First-principles data

Within r2SCAN+rVV10, Sb_Pd in PdSiS3 in C2/m (sublattice concentration 1/6) is found to have a lattice constant a of 13.90 Å, a lattice constant b of 3.426 Å, a lattice constant c of 9.131 Å, a mean distance from the doped site to its 4 nearest neighbours of 2.611 Å and a change in volume per atom of 1.616 %.
Sc2TeSe in P-6m2 was studied in DFT-r2SCAN, where its lattice constant a equals 3.956 Å and its lattice constant c equals 6.817 Å.
Within DFT-r2SCAN, P substituting for Te in Y2TeS in R3m (1 in 13) is found to have a lattice constant a of 4.024 Å, a lattice constant c of 21.24 Å, a mean distance from the doped site to its 6 nearest neighbours of 2.944 Å and a change in volume per atom of -0.736 %.
Bi_Ta in L12 TaIr3 in Pm-3m (sublattice concentration 1/8) was studied in DFT-r2SCAN, where its lattice constant a equals 3.915 Å, its mean distance from the doped site to its 12 nearest neighbours equals 2.841 Å and its change in volume per atom equals 1.304 %.
NiAu4Cu2 in I4/mmm was studied in DFT-r2SCAN, where its lattice constant a equals 5.615 Å and its lattice constant c equals 7.005 Å.
InGaAlN3 in Imm2 was studied in DFT-PBEsol, where its lattice constant a equals 3.257 Å, its lattice constant b equals 3.259 Å, its lattice constant c equals 13.91 Å, its density equals 5.705 g/cm³, its mean distance to the nearest neighbour equals 1.964 Å and its mean distance from In to its 4 nearest neighbours equals 2.132 Å.
Zr substituting for Y in Mg3Y3Ir2Zn in P31m (1 in 9) was studied in DFT-r2SCAN, where its lattice constant a equals 7.358 Å, its lattice constant c equals 3.988 Å, its mean distance from the doped site to its 11 nearest neighbours equals 3.082 Å and its change in volume per atom equals -1.262 %.
Pd_In in h-YInO3 (sublattice concentration 1/6) was studied in DFT-HSE06, where its lattice constant a equals 6.287 Å, its lattice constant c equals 12.15 Å, its mean distance from the doped site to its 5 nearest neighbours equals 2.068 Å and its change in volume per atom equals -0.839 %.
SnGe7Te8 in Pm was studied in DFT-r2SCAN, where its lattice constant a equals 6.159 Å, its lattice constant b equals 8.447 Å and its lattice constant c equals 8.899 Å.
Within DFT-r2SCAN, As_Bi in Sr3Bi2 in P-3m1 (sublattice concentration 1/12) is found to have a lattice constant a of 5.563 Å, a lattice constant c of 7.550 Å, a mean distance from the doped site to its 8 nearest neighbours of 3.451 Å and a change in volume per atom of -1.045 %.
Within DFT-PBEsol, N_O in GdNiO3 in R-3c (with 8.33% nitrogen) is found to have a lattice constant a of 5.384 Å, a lattice constant c of 12.42 Å, a mean distance from the doped site to its 2 nearest neighbours of 1.819 Å and a change in volume per atom of 0.001 %.
B_Si (next to 4 Sn) in ordered Sn0.5Ge0.1Si0.4 in Cm (sublattice concentration 1/12) was studied in DFT-r2SCAN, where its lattice constant a equals 7.311 Å, its lattice constant b equals 21.09 Å, its lattice constant c equals 4.220 Å, its mean distance from the doped site to its 4 nearest neighbours equals 2.319 Å and its change in volume per atom equals -2.656 %.